Formula, Space group, Theory, Result
hexagonal CaPbZn, P6₃mc, r²SCAN, Fermi-level density of states 0.10 per eV per atom
MgGa2H2F6, P-3m1, r2SCAN+rVV10, E_f -2.40 eV/atom